Calculated properties

crystal; system; method; remark; log10(θ) at adsorption-desorption equilibrium for the intact molecule, 250 °C, reactions ignored
model SiOCH: methylated a-SiO2, 2.8 Si-CH3 nm⁻², 1.4 OH nm⁻²; "tricarbonyl(trimethylenemethane)ruthenium adsorbed on a full inhibitor layer of butyltrihydroxysilane (bound by Si(nBu)(OH)3 → SiC4H11O3* + H*; 2.8 per nm²), less one molecule per cell,, surface cell area 1.45 nm², p = 10 Pa"; transition-state theory on ωB97M-V//r2SCAN+rVV10; "not checked against measurements; one patch of a glass that a learned potential made; the slab may have a lower form; with estimated vibrations"; -6.2